Compound & System & Theory & Remark & Result \\
\hline
elementary step CHNH* + * → HCN* + H* on Ru(10$\bar{1}$1) & - & rev-vdW-DF2 & this method missed its lab check & energy barrier for the surface reaction from the adsorbed initial state 1.15 eV \\
reaction BBB(a) → B2(a) + B(a) on δ-Ni$_2$Si(100), Ni termination, b < a < c axis convention & - & r²SCAN+rVV10//rev-vdW-DF2 & the same calculation in rev-vdW-DF2 missed its lab check; the saddle has no imaginary mode on a rigid slab; the surface itself rearranges & energy barrier for the surface reaction from the adsorbed initial state 0.66 eV \\
elementary step AlBrI$_2$* + * → AlI$_2$* + Br* on Al$_3$Ti(110) with Al termination & - & optB88-vdW//rev-vdW-DF2 & the same calculation in rev-vdW-DF2 missed its lab check & energy barrier for the surface reaction from the adsorbed initial state 0.08 eV; transition-state energy referenced to the vapour-phase reactant -2.24 eV \\
decomposition of adsorbed TiBr$_4$ to adsorbed TiBr$_3$ and adsorbed Br on silicon-terminated C54 TiSi$_2$(111) with 17.6 preadsorbed titanium atoms per square nanometer & surface cell area 1.36 nm² & rev-vdW-DF2 & this method missed its lab check on clean surfaces' barriers; the program warned about an electronic state; it may split as it lands & energy barrier for the surface reaction from the adsorbed initial state 0.14 eV \\
elementary step SiH$_2$Cl* → SiHCl* + H* at the Ni/Si-terminated (111) surface of NiSi & - & optB88-vdW//rev-vdW-DF2 & the same calculation in rev-vdW-DF2 missed its lab check & energy barrier for the surface reaction from the adsorbed initial state 0.60 eV \\
CH$_2$NH$_2$* → CHNH$_2$* + H* on the Mo/Si-terminated (110) surface of tetragonal MoSi$_2$ & - & RPBE//rev-vdW-DF2 & - & energy barrier for the surface reaction from the adsorbed initial state 0.98 eV \\
elementary step Al(CH$_3$)I$_2$* + * → Al(CH$_3$)I* + I* on Mo(110) & - & rev-vdW-DF2 & this method missed its lab check; a bond is so stretched that an adsorbate may be little more than its pieces; a pose with a barely broken bond is lower; the path may not begin at the reactant's pose & energy barrier for the surface reaction from the adsorbed initial state 3.24 eV \\
elementary step CH$_3$NCH* + * → CH$_3$NC* + H* on Rh(111) & - & RPBE//rev-vdW-DF2 & - & energy barrier for the surface reaction from the adsorbed initial state 0.70 eV \\
the reaction [CH3][N]1[Si]2[N]([CH3])[C]12[CH3]* → cyclo[C(CH3)(NCH3)N(CH3)Si]* on Ir(111) & - & optB88-vdW//rev-vdW-DF2 & the same calculation in rev-vdW-DF2 missed its lab check; only an estimate, as no saddle converged; further bonds break past the saddle & energy barrier for the surface reaction from the adsorbed initial state 1.19 eV \\
the reaction Al(N(CH3)2)2* → Al(N(CH3)2)* + N(CH3)2* on Al-terminated γ-TiAl(110) & - & optB88-vdW//rev-vdW-DF2 & the same calculation in rev-vdW-DF2 missed its lab check & energy barrier for the surface reaction from the adsorbed initial state 1.15 eV \\
elementary step CH$_3$CH$_2$CH$_3$* → CH$_3$CHCH$_3$* + H* at the N/Ti-terminated (100) surface of TiN & - & optB88-vdW//rev-vdW-DF2 & the same calculation in rev-vdW-DF2 missed its lab check & energy barrier for the surface reaction from the adsorbed initial state 1.52 eV; transition-state energy referenced to the vapour-phase reactant 1.07 eV \\
NH* dissociation to H* and N* on Ru/Si-terminated RuSi(110) (CsCl structure) & - & optB88-vdW//rev-vdW-DF2 & the same calculation in rev-vdW-DF2 missed its lab check & energy barrier for the surface reaction from the adsorbed initial state 1.42 eV \\
the reaction Zn(C2H5)(acac)* → Zn(C2H5)* + acac* on Cu(111) & acac: acetylacetonate & rev-vdW-DF2 & this method missed its lab check & energy barrier for the surface reaction from the adsorbed initial state 0.29 eV; transition-state energy referenced to the vapour-phase reactant -0.90 eV \\
release of N,N'-dimethylacetamidinate from adsorbed Al(Me-amd)(C$_2$H$_5$) as Me-amd*, leaving Al(C$_2$H$_5$)*, on Al/Rh-terminated RhAl(110) & Me-amd: N,N'-dimethylacetamidinate & r²SCAN+rVV10//rev-vdW-DF2 & the same calculation in rev-vdW-DF2 missed its lab check & energy barrier for the surface reaction from the adsorbed initial state 0.32 eV \\
the reaction Al(C2H5)Cl* → Al(C2H5)* + Cl* on Al-terminated θ-CuAl2(001) & - & optB88-vdW//rev-vdW-DF2 & the same calculation in rev-vdW-DF2 missed its lab check & energy barrier for the surface reaction from the adsorbed initial state 0.46 eV \\
the reaction CH3C(CH2)CH3* → CH3C(CH2)CH2* + H* on Al/Ni-terminated NiAl(110) & - & rev-vdW-DF2 & this method missed its lab check & energy barrier for the surface reaction from the adsorbed initial state 0.92 eV; transition-state energy referenced to the vapour-phase reactant 0.43 eV \\
splitting of SiClCH3* into CH3* and SiCl* on the CoSi2(111) surface with silicon as the outermost layer & - & optB88-vdW//rev-vdW-DF2 & the same calculation in rev-vdW-DF2 missed its lab check & energy barrier for the surface reaction from the adsorbed initial state 1.41 eV \\
SiH$_3$CH$_2$CHCH$_2$* → CH$_2$CHCH$_2$* + SiH$_3$* on Si-terminated IrSi(011) (lattice parameters b < a < c) & - & r²SCAN+rVV10//rev-vdW-DF2 & the same calculation in rev-vdW-DF2 missed its lab check; a pose with a barely broken bond is lower; it probably has a faster way to split & energy barrier for the surface reaction from the adsorbed initial state 1.29 eV \\
elementary step CH$_3$CH$_2$CH$_2$* → CH$_3$CH$_2$CH* + H* at the Al/Sc-terminated (111) surface of Al$_3$Sc & - & RPBE//rev-vdW-DF2 & - & energy barrier for the surface reaction from the adsorbed initial state 1.06 eV \\
elementary step CHOH* + * → HCO* + H* on Pt(111) & - & rev-vdW-DF2 & this method missed its lab check & energy barrier for the surface reaction from the adsorbed initial state 0.29 eV \\
elementary step CH$_3$N(CH$_3$)CH$_2$CHN(CH$_2$)CH$_3$* + * → CH$_3$N(CH$_3$)CH$_2$CN(CH$_2$)CH$_3$* + H* on NiSi$_2$(111) with Si termination & - & RPBE//rev-vdW-DF2 & - & energy barrier for the surface reaction from the adsorbed initial state 1.36 eV \\
the reaction TiCpCl3* → TiCpCl2* + Cl* on Si-terminated TiSi(210) (axes b < c < a) & - & optB88-vdW//rev-vdW-DF2 & the same calculation in rev-vdW-DF2 missed its lab check & energy barrier for the surface reaction from the adsorbed initial state 0.12 eV; transition-state energy referenced to the vapour-phase reactant -2.05 eV \\
the reaction CH2CH2I* → CH2ICH* + H* on W(110) & - & optB88-vdW//rev-vdW-DF2 & the same calculation in rev-vdW-DF2 missed its lab check; the path may rise further; only an estimate, as no saddle converged & energy barrier for the surface reaction from the adsorbed initial state 0.07 eV \\
surface reaction Ta(CO)$_3$_ads → Ta(CO)$_2$_ads + CO_ads on TaSi$_2$(10$\bar{1}$2), Si termination & - & rev-vdW-DF2 & this method missed its lab check & energy barrier for the surface reaction from the adsorbed initial state 0.39 eV \\
MoO$_2$(NH$_2$)Cl* → MoO$_2$Cl* + NH$_2$* on the Mo/N-terminated β-Mo$_2$N(001) surface & - & RPBE//rev-vdW-DF2 & - & energy barrier for the surface reaction from the adsorbed initial state 0.91 eV \\
the reaction Al(CH3CH(CH2)CH3)(CH2CHCH2)* → Al(CH2CHCH2)* + CH3CH(CH2)CH3* on Al/Ir-terminated IrAl(110) & - & rev-vdW-DF2 & this method missed its lab check & energy barrier for the surface reaction from the adsorbed initial state 0.91 eV \\